Simulation summary

PET-OMAD-S (machine-learned potential) run on Mg2ZnAs2 [Ibam] finished: average volume per atom = 19 A^3/atom
optB88-vdW run on Al2Pt3Co [No. 99], with the lattice vectors of CoNi3Al2 (remark: doubtful) finished: spin polarization P close to the Fermi level = -21.72 %, largest single-site spin moment (m_max) = 0.497 μB
HSE06 hybrid DFT run on Cs2NaMnH6 [P-3m1], spins parallel finished: largest single-site spin moment (m_max) = 2.144 μB
DFT (PBEsol) run on Sn2Cu2Y [No. 129] finished: DOS within ~0.2 eV of EF = 0.320 states/eV per atom
rev-vdW-DF2 run on VCl3 [C2/c], at 2 GPa finished: net magnetic moment μ = 0.5 μB per atom
DFT (PBEsol) run on NiCo4WSi9 [No. 160] finished: ΔEf = -0.5 eV/atom
DFT-LDA run on indium arsenate [No. 14] finished: mh* (harmonic average over directions) = 1.601 m_0
DFT (PBEsol) run on SnTi8GeN4O2 [No. 44], -3.6% (001) biaxial strain finished: computed Eg = 0.0 eV